{"formula": "C2H4LiNaO5", "sg": "P-1, No. 2", "xc": "r2SCAN+rVV10", "mean on site force constant (Na) [N/m]": 60, "mean on site force constant (Li) [N/m]": 86, "mean on site force constant (H) [N/m]": 232, "mean on site force constant (C) [N/m]": 922, "mean on site force constant (O) [N/m]": 445}
{"formula": "α-SrTa2O6", "case": "at 600 K", "xc": "r²SCAN", "median speed (heat carriers along the worst direction) [km/s]": 2.1, "median lifetime (heat carriers along the worst direction) [ps]": 4.7}
{"formula": "BaPtGe", "sg": "P213", "case": "electrons", "xc": "r2SCAN+SOC", "remark": "The undoped crystal's own electrons and holes change the coefficient by 10 μV/K or more up to 10²¹ per cm³ at 300 K, up to 10²¹ at 600 K and up to 10²¹ at 900 K, and the second set's often at heavier doping and lower temperature too. Those values, of which some even have their sign reversed, hang on the overlap, and on giving electrons and holes the same relaxation time. HSE06 gives these bands no gap", "Seebeck coefficient at 300 K (doping 1e+18 per cm³) [μV/K]": 6, "Seebeck coefficient at 300 K (doping 1e+19 per cm³) [μV/K]": 6, "Seebeck coefficient at 300 K (doping 1e+20 per cm³) [μV/K]": 6, "Seebeck coefficient at 300 K (doping 1e+21 per cm³) [μV/K]": 4}
{"formula": "CaYCuSe3", "sg": "Cmcm, No. 63", "xc": "r²SCAN", "highest polar longitudinal frequency [cm-1]": 243}